DFT results

reaction Al(CH3CH(CH2)CH3)2(hfac)* → Al(CH3CH(CH2)CH3)2* + hfac* on Al/Cu-terminated η2-CuAl(001) (axes b < c < a), hfac: hexafluoroacetylacetonate by optB88-vdW//rev-vdW-DF2 (remark: this method puts whole depositions too far uphill) -> surface reaction energy ΔE, each adsorbate in its own cell 0.79 eV
the reaction Ti(N(CH3)2)2Cl2* + H* → Ti(N(CH3)2)2Cl* + HCl* on Si/Ti-terminated Ti5Si3(0001) by r²SCAN+rVV10//rev-vdW-DF2 (remark: this method puts whole depositions too far uphill; run without spin, with rev-vdW-DF2's change with spin added; the program warned about an electronic state) -> surface reaction energy ΔE, each adsorbate in its own cell 2.53 eV
α-cristobalite SiO2(101) with 4.9 single silanols per nm², reaction O-Zr(C5H5)(NMe2)2* + OH → O-Zr(C5H5)(NMe2)(OH)* + NMe2 (ligand's substitution by a radical; following O-H* + ZrCp(NMe2)3 → O-Zr(C5H5)(NMe2)2* + HNMe2; the grafted Zr is bonded to one O of the surface), 1.63 nm² cell by rev-vdW-DF2//r²SCAN+rVV10 (remark: not checked against measurements) -> reaction energy ΔE, separated reactants → separated products -1.70 eV
non-crystalline SiO2 with 1 mol of OH per 6 mol of Si (simulation cell Si36O75H6), reaction Si-O + CH3OH → Si-OCH3 + H-O of one molecule with one Si-O bond, single site chosen for a low-energy product: bond length 1.61 Å, Si under attack with 4 O neighbors, departing O with 2 Si neighbors and a bond angle of 141° by r²SCAN on r²SCAN+rVV10 geometries (remark: the same calculation in r2SCAN+rVV10 missed its lab check on reaction energies; the glass is a bond-switching model) -> energy of reaction from the separated gas molecule and glass, negative when energetically favored -0.35 eV
H-terminated InN(0001)-(2×2) with N adatoms, reaction CH3(g) + H* → CH4(g) (abstraction by a radical) at a surface N adatom, surface cell area 1.30 nm² by RPBE//r²SCAN+rVV10 (remark: not checked against measurements) -> reaction energy ΔE, separated reactants → separated products -0.10 eV, reaction energy from separated reactants to adsorbed products, before desorption -0.10 eV, E_des (product) -0.01 eV
the reaction CC(O)CCHO* + O* → CC(O)CCO* + OH* on Ir(100) by rev-vdW-DF2 (remark: not checked against measurements) -> surface reaction energy ΔE, each adsorbate in its own cell 0.12 eV
Al(N(CH3)2)Cl* → Al(N(CH3)2)* + Cl* on Al-terminated Ni2Al3(10-11) by RPBE//rev-vdW-DF2 (remark: this method puts whole depositions too far uphill) -> surface reaction energy ΔE, each adsorbate in its own cell 0.09 eV
fluorine-passivated Si(100)-2×1 surface with one fluorine atom on each dimer atom, etch step (*O)(*Si)(*SiF)SiF + F2(g) → (*O)(*SiF)SiF2 + *SiF (F2 breaking the Si-Si back bond; O inserted in one of its back bonds), 1.18 nm² supercell by r²SCAN+rVV10 (remark: not checked against measurements) -> reaction energy ΔEr (product relative to isolated reactants) -7.83 eV
HCHO(ad) → HCO(ad) + H(ad) on Mo(110) with toluene precoverage 1.1 nm⁻², 1.75 nm² surface supercell by RPBE//rev-vdW-DF2 (remark: not checked against measurements) -> surface reaction energy ΔE, each adsorbate in its own cell -0.42 eV
porous methylated silica glass (SiCOH) containing two CH3 groups per three Si (modeled by Si27C18O45H54), reaction Si-CH3 + CH3OH → Si-OCH3 + CH4 of one molecule with one Si-CH3 bond, avg. over 3 typical bond sites by r²SCAN on r²SCAN+rVV10 geometries (remark: the same calculation in r2SCAN+rVV10 missed its lab check on reaction energies; the glass is a bond-switching model) -> overall reaction energy from the separated molecule and glass to the reacted glass and gaseous by-product (negative if exothermic) -1.18 eV
elementary step SiH2I2* → SiHI2* + H* on the Si termination of NbSi2(10-12) at 6.5 nm⁻² Br precoverage, 1.53 nm² surface supercell by rev-vdW-DF2 (remark: not checked against measurements; the surface itself rearranges; the layer rearranges into a higher form than its reference, and a lower one may exist) -> surface reaction energy ΔE, each adsorbate in its own cell 0.20 eV
cleavage of H2O* into OH* + H* on a D0₂₃ ZrAl3(110) slab terminated by Al by optB88-vdW//rev-vdW-DF2 (remark: not checked against measurements) -> surface reaction energy ΔE, each adsorbate in its own cell -1.44 eV
elementary step SiH(CH3)3* + * → Si(CH3)3* + H* on Pt(111) by r²SCAN+rVV10//rev-vdW-DF2 (remark: not checked against measurements) -> surface reaction energy ΔE, each adsorbate in its own cell -1.80 eV
decomposition of O3* into O2* and O* over Rh(211) with MeCp preadsorbed at 1.7 × 10¹⁴ cm⁻², 1.78 nm² surface supercell by rev-vdW-DF2 (remark: not checked against measurements; an adsorbed state may be short-lived; it may split as it lands; the layer rearranges into a lower form than its reference; the layer has a lower arrangement that the search missed) -> surface reaction energy ΔE, each adsorbate in its own cell -2.72 eV
(2×1)-reconstructed Si0.5Ge0.5(100) surface with each dimer atom terminated by one hydrogen atom, etch step (*Ge)2(*SiH)Ge• + FNO(g) → (*Ge)2(*SiH)GeF + NO(g) (the dangling bond taking F from FNO), 1.22 nm² supercell by HSE06-D3(BJ)//r²SCAN+rVV10 with a ωB97M-V cluster correction (remark: not checked against measurements; one random arrangement of the alloy) -> reaction energy from separated reactants to adsorbed products -2.37 eV
amorphous Si2N2O with NH2, OH and NH surface densities of 1.7, 3.4 and 3.4 nm⁻², respectively, etch step (*NH)(*O)SiF2 + HF(g) + HF(g) → (*NH)SiF3 + *OH + HF(g) (HF breaking the Si-O back bond, with a second HF as the proton's relay; once the site has reacted with 1 HF), reactive Si, pre-reaction bond lengths F 1.58, F 1.60, O 1.62, N 1.68 Å, 1.62 Å bond broken, 1.18 nm² supercell by RPBE//r²SCAN+rVV10 (remark: not checked against measurements; its edge-sharing tetrahedra may be unusually reactive; one patch of a glass that a learned potential made; one site of one small amorphous model; the surface is metastable, as it has a lower form) -> overall reaction energy (isolated reactants to isolated products) -0.23 eV, reaction energy from separated reactants to adsorbed products -0.51 eV